{"compound": "product complex of the gas-phase protolysis WH2Cp2 + HBr → WH2CpBr + CpH", "system": "singlet spin state", "method": "ωB97X-D3(BJ)", "W-C distance (bond that the reaction breaks) [Å]": 2.21, "W-C Mayer bond order (bond that the reaction breaks)": 2.46, "H-Br distance (bond that the reaction breaks) [Å]": 4.42, "H-Br Mayer bond order (bond that the reaction breaks)": 0.00, "W-Br distance (bond that the reaction forms) [Å]": 2.61, "W-Br Mayer bond order (bond that the reaction forms)": 0.85}